First-principles data

FeSiB (space group C2/m) by r²SCAN → B–B nearest-neighbor distance 1.78 angstrom, nearest-neighbour Fe–B distance 2.02 angstrom, nearest-neighbour Si–B distance 2.13 angstrom
Ir$_2$In$_2$Ga (space group Ibam) by r²SCAN → Ga–Ga nearest-neighbor distance 2.51 angstrom, nearest-neighbour Ir–Ga distance 2.52 angstrom, nearest-neighbour Ir–In distance 2.70 angstrom
PdPtAl$_2$ (space group Fm$\bar{3}$m) by r²SCAN → nearest-neighbour Pd–Al distance 2.65 angstrom, nearest-neighbour Pt–Al distance 2.65 angstrom
BaCo2P4 (space group I4/mmm) by r²SCAN → nearest-neighbour Co–P distance 2.17 angstrom, nearest-neighbour Ba–P distance 3.22 angstrom
Nd$_5$Tl$_3$ (space group I4/mcm) by r²SCAN → Nd–Nd nearest-neighbor distance 3.15 angstrom, Tl–Tl nearest-neighbor distance 3.15 angstrom, nearest-neighbour Nd–Tl distance 3.25 angstrom
TiBrCl$_3$ (space group Pmn2$_1$) by r²SCAN+rVV10 → nearest-neighbour Ti–Cl distance 2.18 angstrom, nearest-neighbour Ti–Br distance 2.32 angstrom
ZnCoAs2O7 (space group P21/c) by r²SCAN+U → nearest-neighbour As–O distance 1.65 angstrom, nearest-neighbour Co–O distance 1.98 angstrom, nearest-neighbour Zn–O distance 2.02 angstrom
TaCu$_4$Zn$_5$ (space group P4/mmm) by r²SCAN → nearest-neighbour Cu–Zn distance 2.52 angstrom, nearest-neighbour Ta–Zn distance 2.80 angstrom
Ti3Pd2Si3 (space group Cmcm) by r²SCAN → Si–Si nearest-neighbor distance 2.28 angstrom, nearest-neighbour Pd–Si distance 2.36 angstrom, nearest-neighbour Ti–Si distance 2.61 angstrom
BaAu$_6$Sb$_4$ (space group P$\bar{6}$) by r²SCAN → nearest-neighbour Au–Sb distance 2.68 angstrom, nearest-neighbour Ba–Au distance 3.62 angstrom
C$_4$H$_{12}$N$_{14}$O$_2$ (space group P2$_1$/c) by r²SCAN+rVV10 → nearest-neighbour H–N distance 1.01 angstrom, nearest-neighbour O–N distance 1.28 angstrom, N–N nearest-neighbor distance 1.31 angstrom, nearest-neighbour C–N distance 1.33 angstrom
LiCaRuF$_6$ (space group P$\bar{3}$1c) by r²SCAN → nearest-neighbour Ru–F distance 2.00 angstrom, nearest-neighbour Li–F distance 2.03 angstrom, nearest-neighbour Ca–F distance 2.27 angstrom
As4Se2S3 (space group C2/c) by r²SCAN+rVV10 → nearest-neighbour As–S distance 2.28 angstrom, nearest-neighbour As–Se distance 2.36 angstrom
Pd3In2As (space group Cmcm) by r²SCAN → nearest-neighbour Pd–As distance 2.48 angstrom, nearest-neighbour Pd–In distance 2.76 angstrom
KNa$_2$DyCl$_6$ (space group R3) by r²SCAN+rVV10 → nearest-neighbour Dy–Cl distance 2.64 angstrom, nearest-neighbour Na–Cl distance 2.71 angstrom, nearest-neighbour K–Cl distance 3.00 angstrom
Cu5Au4 (space group I4/mmm) by r²SCAN → nearest-neighbour Cu–Au distance 2.58 angstrom, Cu–Cu nearest-neighbor distance 2.62 angstrom
VRh4Ir (space group Cmmm) by r²SCAN → nearest-neighbour V–Rh distance 2.63 angstrom, nearest-neighbour Rh–Ir distance 2.64 angstrom
MgPdPtIn (space group F$\bar{4}$3m) by r²SCAN → nearest-neighbour Mg–Pd distance 2.78 angstrom, nearest-neighbour Mg–Pt distance 2.78 angstrom, nearest-neighbour Pd–In distance 2.78 angstrom
Sr$_2$RhCuZn$_6$ (space group Fm$\bar{3}$m) by r²SCAN → nearest-neighbour Cu–Zn distance 2.33 angstrom, nearest-neighbour Rh–Zn distance 2.40 angstrom, nearest-neighbour Sr–Zn distance 3.34 angstrom
BaIn$_2$P$_2$ (space group P2/m) by r²SCAN+rVV10 → nearest-neighbour In–P distance 2.60 angstrom, nearest-neighbour Ba–P distance 3.13 angstrom
Ni$_5$Pd$_4$ (space group I4/mmm) by r²SCAN → Ni–Ni nearest-neighbor distance 2.50 angstrom, nearest-neighbour Ni–Pd distance 2.51 angstrom
MgCuP (space group F$\bar{4}$3m) by r²SCAN → nearest-neighbour Cu–P distance 2.51 angstrom, nearest-neighbour Mg–P distance 2.51 angstrom
Mn$_3$Ni (space group Fm$\bar{3}$m) by r²SCAN → Mn–Mn nearest-neighbor distance 2.58 angstrom, nearest-neighbour Mn–Ni distance 2.58 angstrom
CuAu$_3$Zn (space group C2/c) by r²SCAN → nearest-neighbour Cu–Au distance 2.68 angstrom, nearest-neighbour Au–Zn distance 2.69 angstrom